Calculated properties

| crystal | space group | case | functional | result |
|---|---|---|---|---|
| LT-TiPtGe | - | -0.5% biaxial strain in the (111) plane | r2SCAN | energy relative to the unstrained cell 0.855 meV/atom; mean in-plane stress, positive in tension -1.579 GPa |
| monoclinic Cr<sub>3</sub>Se<sub>4</sub> | No. 12 | +0.8% uniaxial strain along [010] | PET-OMat-S (machine-learned potential) | energy relative to the unstrained cell 0.365 meV/atom; uniaxial stress, positive in tension 0.696 GPa |
| WMoS2Te2 | P-6m2 | - | rVV10 | formation energy -0.5 eV per atom |
| ordered HgSe<sub>0.5</sub>Te<sub>0.5</sub> | No. 3 | - | SevenNet-l3i5 (machine-learned potential) | volume 32 Å³ per atom |